Calculated properties

| Formula | System | Method | Remark | Work function φ [eV] |
|---|---|---|---|---|
| ZrSiTe (zirconium silicon telluride) | freestanding sheet, uniaxially strained by +3% along a shortest lattice vector | HSE03 | - | 5.2 |
| ordered HfSe0.75Te1.25 | freestanding sheet, biaxial in-plane strain ε = +1.5% | DFT (PBEsol) | - | 4.8 |
| CoFePI | freestanding sheet, biaxial in-plane strain ε = +3% | DFT (PBEsol) | doubtful | 3.2 |
| ordered GeS1.5Te0.5 | freestanding sheet, biaxial in-plane strain ε = +0.8% | r2SCAN meta-GGA | - | 5.4 |
| MgGe12 | freestanding sheet | DFT (PBEsol) | - | 4.5 |
| MgC12 | sheet | DFT (PBEsol) | - | 3.4 |
| Nb2PdTe6 | freestanding sheet | rev-vdW-DF2 | - | 4.7 |
| Sn3TiSe8 | freestanding sheet, same cell size and shape as ZrSn3Se8 | DFT (PBEsol) | - | 5.8 |